DFT results

crystal	space group	case	method	energy difference ΔE relative to the diamond-type (A4) structure [meV atom⁻¹]
lonsdaleite (C)	No. 194	started as lonsdaleite	RPA@r2SCAN	30.91